| Formula | Symmetry | Functional | Result |
|---|---|---|---|
| WTlNaF6 | P-31c | r²SCAN+U | modulus of the W atomic spin moment with SO coupling 0.92 μB; net spin moment with SOC 1.92 μB per formula unit |
| Sn3CrSe6 | R3 | r²SCAN+rVV10 | modulus of the Cr atomic spin moment with SO coupling 2.82 μB; net spin moment with SOC 2.19 μB per formula unit |